{"compound": "SiO2 glass", "system": "one HCl molecule, at one cell's limiting aperture, a ring window of 9 Si and 9 O atoms, centered 2.05 Å from the closest atom of the undeformed glass, nearest contact H–O 1.70 Å", "method": "r2SCAN on r2SCAN+rVV10 geometries", "remark": "not checked against measurements; a learned potential made the glass", "overall permeation barrier along the optimal minimum-energy path (MEP) through the glass, referenced to the isolated gas species [eV]": 1.54, "overall diffusion barrier along the optimal minimum-energy path (MEP) through the glass, referenced to the lowest-energy site [eV]": 1.76}